At the DFT-PBEsol level, the band of the symmetric N-C stretch of CH3 bonded to N (4 modes per cell) at the reacting site after the step Ti(NMe2)4 → Ti(NMe2)3* + NMe2* on Ru(0001) with hcp-site O at one-quarter-monolayer coverage in a (2×2) arrangement (1.0 nm² supercell) (remark: the product may have lower forms) shows a mean length of the stretching bonds of 1.451 Å.
According to LAK on r2SCAN geometries, a Zn atom (neighbours O at 1.87, 1.94, 1.97 and 2.03 Å; nearest metal Zn at 2.77 Å; 3.44 Å from the defect) at an O vacancy (charge +2; the missing O was bonded to 1 In and 3 Zn; nearest metals Zn at 1.9 Å, Zn at 2.1 Å, In at 2.5 Å, Zn at 2.6 Å and Zn at 3.1 Å) in a-In–Ga–Zn–O with cation ratio In:Ga:Zn = 2:1:3 (remark: such values missed their lab check; a learned potential made the glass) has a quadrupole coupling C_Q of ⁶⁷Zn of -17.1 MHz and a field-gradient asymmetry η of 0.33.
According to DFT-r2SCAN, a •C≡Si_3 centre near the polar-face 4H-SiC/SiO₂ interface (0.8 Å into the 4H-SiC from interface 2, the C face, (000-1), of 4H-SiC against SiO2, total charge 0, reaction: C-H + H2O → C-OH + H2) (remark: one path at one site in one model; a lower spin state wasn't relaxed; not checked against measurements) has an energy of the transition state relative to the neutral passivated site alone and H2O in the gas of 5.68 eV.
At the harmonic transition-state theory on r2SCAN+rVV10//rev-vdW-DF2 level, the reaction HCHO* → HCO* + H* on Mo(110) precovered with 1.8 CH2CHCHCH2 per nm² (1.12 nm² cell) (remark: the same calculation in rev-vdW-DF2 missed its lab check on clean surfaces' barriers; the layer has a lower arrangement that the search missed; any barrier to entering the layer is left out) shows a log10 of the reaction probability per collision from the gas (300 °C, if the layer doesn't block it) of 0.0.
At the r2SCAN ΔSCF on r2SCAN+rVV10 geometries level, a surface F atom (bonded to 2 Hf, and to Zr of the adsorbate; 0.1 Å above the adsorbate-free surface's top heavy atom) beside intact adsorbed ZrCl4 on fluorine-terminated m-HfO₂(001) with a bridging F density of 7.6 nm⁻² (areal coverage of 0.95 per square nanometer) (remark: its lab check passed, but had no case like this; one of several forms of this termination; the surface is metastable, as it has a lower form) shows a core-level F 1s binding energy (from the vacuum level of the adsorbate-free surface, calibrated to one measured line) of 691.21 eV.
At the PBEsol on rescaled r2SCAN geometries (VASP) level, vanadium replacing carbon at the intrinsic stacking fault on the (111) plane in C (space group Fd-3m, no. 227) (in the q = +1 charge state) (remark: not checked against measurements; a lower structure may be missing) shows a segregation energy (on the site nearest the fault plane, negative if bound) of -0.455 eV.
According to ωB97M-V/C-PCM//B3LYP-D4, the H₃PO₄-induced splitting of the Si–N bond in a water-solvated silicon nitride cluster (Si(NH₂)₃-NH₂) (no additional explicit waters, 1 M etchant, associative pathway) (remark: this method missed its lab check; ωB97M-V's Si-N barriers are far below those from measured etch rates) has a Gibbs energy barrier at 25 °C (largest rise from the reactants or any minimum reached first) of 26.2 kJ/mol and a log10 of the Eyring rate per bond in s⁻¹ (25 °C, 1 mol/L of etchant) of 8.2.
At the B3LYP-D4/C-PCM level, the second intermediate in the aqueous cleavage of the Si-O bond of SiF-O at a bridgehead of the cage Si(OSiH2O)3SiH (a cluster model of SiO2) by HF (3 further explicit waters, etchant at 1 mol/L, associative path; at this point: adduct) shows a Si-O distance (bond to the leaving group) of 1.975 Å.
At the r2SCAN+rVV10//rev-vdW-DF2 level, SiH₃N(CH₃)₂* → SiH₂N(CH₃)₂* + H* on Cl-precovered, Si-terminated tetragonal MoSi₂(112) (8.1 Cl/nm²) (1.24 nm² surface supercell) (remark: the same calculation in rev-vdW-DF2 missed its lab check on clean surfaces' barriers; the layer has a lower arrangement that the search missed; the saddle has no imaginary mode on a rigid slab; the surface itself rearranges; may include a further rebuilding of the surface; it binds differently on the clean surface) shows an energy of the transition state less that on the clean surface, both relative to the gas of 2.02 eV.
According to DFT-r2SCAN, a Ga atom (bonded to 4 O; 2.62 Å from the defect) at interstitial H (charge -1; as a hydroxyl; nearest metals Zn at 2.4 Å, Zn at 2.5 Å, Ga at 2.6 Å, Ga at 2.7 Å and Zn at 2.7 Å) in amorphous gallium-zinc oxide (1:1 Ga:Zn) (remark: not checked against measurements; a learned potential made the glass; metals trap two of the electrons; includes a lasting rearrangement of the glass; without the cell's charged background, about 0.2 eV higher per unit of positive charge; with the core hole its sign may differ) has an initial-state Ga 1s binding-energy shift (relative to its element's mean in the defect-free film) of -0.07 eV and an initial-state Ga 1s binding-energy shift (relative to the same atom without the defect) of 0.09 eV.
According to r2SCAN ΔSCF on r2SCAN+rVV10 geometries, an F atom (in C5HF6O2; bonded to C, and to Y of the surface) of reacted hexafluoroacetylacetone (enol) (split into C5HF6O2 (on Y) and H (on O)) on bare bixbyite Y2O3(111) (coverage 0.52 per nm²) (remark: its lab check passed, but had no case like this; other products may be lower) has a core-level F 1s binding energy (from the vacuum level of the adsorbate-free surface, calibrated to one measured line) of 693.75 eV.
At the DFT-HSE06 level, substitutional Mo on the Ge site in rutile GeO₂ (space group P4₂/mnm, no. 136) (μ_tot(q = +2) = 0 μB, μ_tot(q = +1) = 1 μB) (remark: such values missed their lab check) shows an emission width at 0 K (electron capture at charge +2) of 0.57 eV.
At the HSE06-D3(BJ)//r2SCAN+rVV10 level, the reaction H2O → OH* + H* (dissociative adsorption) on adsorbate-free GaAs(110) (surface cell area 1.35 nm²) (remark: r2SCAN+rVV10 missed its lab check on barriers) shows an activation barrier (from the adsorbed state) of 1.63 eV, a transition-state energy (relative to the separated reactants) of 0.71 eV and a reverse barrier of 0.65 eV.
According to DFT-r2SCAN, Si2N2O (space group Cmc21) (sinoite structure, axes c < b < a, in tension along [010], other stresses relaxed) has a transverse strain (along [100], at 15% tensile strain) of -4.2 %, a transverse strain (along [100], at 17.5% tensile strain) of -4.9 %, a transverse strain (along [100], at 20% tensile strain) of -5.5 %, a transverse strain (along [100], at 22.5% tensile strain) of -6.2 %, a transverse strain (along [100], at 25% tensile strain) of -6.8 % and a transverse strain (along [100], at 27.5% tensile strain) of -7.3 %.
At the DFT-r2SCAN level, wurtzite AlN with Zn on 16.7% of the cation sites and Hf on 16.7% of the cation sites ((0001) film at +2% biaxial strain, one quasi-random Al32Zn8Hf8N48 cell, uniform polarization reversal through the layered hexagonal structure) (remark: not checked against measurements) shows a switching barrier of 207.1 meV per formula unit, an energy of the reversed state relative to the start, with the dopants left in place of -7.2 meV per formula unit and a spontaneous polarization (half the charge switched along c) of 109.3 μC/cm².
At the DFT-HSE06 level, substitutional Pt on the Al site in α-Al₂O₃ (space group R-3c, no. 167) (μ_tot(q = -4) = 1 μB, μ_tot(q = -5) = 0 μB) (remark: it has rearranged away from the named sites; one charge is never the lowest (negative U); the same atoms are lower as another defect; an unsure charge correction; one vibration describes it poorly; such barriers missed their lab check, and real ones can be far lower) shows a classical capture barrier from the configuration-coordinate curves (electron capture at charge -4) of 0.31 eV and a Marcus capture barrier (electron capture at charge -4) of 0.05 eV.